When MgCNi3 [Pm-3m] is calculated with GGA-PBE, the atomic volume is 11.1 A^3/atom.
When rhombohedral Sr4PtO6 [R-3c, no. 167] is calculated with GGA-PBEsol (remark: doubtful), the average electron effective mass is 2.23 m_0.